Q: What does RPBE give for InP in F-43m (under (110)[001] shear, all other stress components relaxed)?
A: The τ_true at shear strain γ = 21% is 8.01 GPa, the τ_true at shear strain γ = 24.5% is 9.01 GPa, the τ_true at shear strain γ = 28% is 9.76 GPa, the τ_true at shear strain γ = 28.9% is 9.81 GPa and the τ_true at shear strain γ = 29.3% is 9.75 GPa.

Task: estimate the PBE0-D3(BJ)/SMD//B3LYP-D4 result for the aqueous cleavage of the Si-O bond of Si(CH3)3-OSi(CH3)2(OSi(CH3)3) by OH⁻ (3 added explicit waters, c(etchant) = 1 mol/L, along the associative path) (remark: this method missed its lab check).
Answer: activation free energy at 25 °C (largest rise from the reactants or any earlier minimum) 96.3 kJ/mol and log10 of the Eyring rate constant per bond (s⁻¹) at 25 °C and 1 M etchant -4.1

Q: What does optB88-vdW//rev-vdW-DF2 give for adsorbed cyclo-CCHCH2CH2CHCH on the (0001) surface of cobalt (remark: the same calculation in rev-vdW-DF2 missed its lab check)?
A: The formation energy (reference species: CH4(g), H2(g)) is 5.62 eV.

Q: What does DFT-r2SCAN give for Cl on O's site in amorphous In-Zn oxide (In:Zn = 2:1) (remark: a learned potential made the glass; not checked against measurements)?
A: The standard deviation across sites of the reaction energy ΔE for V_O (q = +2) + ½Cl2 → filled vacancy (q = +1) at EF = E_CBM is 0.93 eV.